DFT results

crystal & case & theory & nearest-neighbour distance from the molecule's Mo to surface O [Å] & largest relative Mo–Cl bond length change (elongation) in the adsorbed molecule [%] & net charge of the adsorbed molecule by Bader charge analysis [e] \\
\hline
α-cristobalite SiO$_{2}$(101) slab with 4.9 Si-H terminations per nm² of surface & MoCl5 adsorbed, 1.63 nm² surface unit cell & r2SCAN+rVV10 & 3.57 & 4 & -0.01 \\